DFT results

[SevenNet-l3i5 (machine-learned potential)] Ag6GeSO8 in I41/amd, +1% biaxial strain in the (001) plane: energy relative to the unstrained structure = 0.521 meV/atom, average in-plane normal stress (+ tensile, − compressive) = 0.557 GPa
[PET-OMat-S (machine-learned potential)] La₇YO₁₂ in Pm, no. 6, (001)-plane biaxial strain: +1.6%: energy relative to the unstrained structure = 4.325 meV/atom, average in-plane normal stress (+ tensile, − compressive) = 2.662 GPa
[DFT-LDA] Cd₂SeTe in P3m1, no. 156, [0001], [11-20] shear strain component = +4.5%: energy relative to the unstrained structure = 2.387 meV/atom, shearing stress = 0.557 GPa
[MACE-MPA-0 (machine-learned potential)] Fe₃Ir in P6₃/mmc, no. 194, (0001)-plane biaxial strain: +1.5%: energy relative to the unstrained structure = 3.163 meV/atom, average in-plane normal stress (+ tensile, − compressive) = 2.611 GPa
[DFT (PBEsol)] Ag2Te2Se in C2/m, -4.5% biaxial strain in the (001) plane (remark: doubtful): energy relative to the unstrained structure = 14.53 meV/atom
[PET-MAD-S 1.6 (machine-learned potential)] Li₂MgY₃S₆ in C2/m, no. 12, [001], [010] shear strain component = +1.5%: energy relative to the unstrained structure = 0.476 meV/atom, shearing stress = 0.527 GPa
[MACE-MPA-0 (machine-learned potential)] Hf₂Zr₂CN₃ in P3m1, no. 156, (0001)-plane biaxial strain: +3%: energy relative to the unstrained structure = 37.84 meV/atom, average in-plane normal stress (+ tensile, − compressive) = 15.82 GPa
[DFT (PBEsol)] NiVO4 in C2/m, -1.5% uniaxial strain along [010] (remark: doubtful): energy relative to the unstrained structure = 1.776 meV/atom, uniaxial stress (tension positive) = -3.385 GPa
[r2SCAN meta-GGA] K₅PdAgO₂ in P4/mmm, no. 123, uniaxially strained by +2% along [001]: energy relative to the unstrained structure = 1.959 meV/atom, uniaxial stress (tension positive) = 1.148 GPa
[r2SCAN meta-GGA] Pb₄SnSTe₄ in I4/mmm, no. 139, uniaxially strained by -2.4% along [001]: energy relative to the unstrained structure = 7.601 meV/atom, uniaxial stress (tension positive) = -3.209 GPa
[MEAM (force field)] cubic Pt₃Al, (110)-plane biaxial strain: +0.8%: energy relative to the unstrained structure = 2.032 meV/atom, average in-plane normal stress (+ tensile, − compressive) = 2.799 GPa
[r2SCAN meta-GGA] SnGeSe2 in R-3m, +1% uniaxial strain along [11-20]: energy relative to the unstrained structure = 0.530 meV/atom, uniaxial stress (tension positive) = 0.746 GPa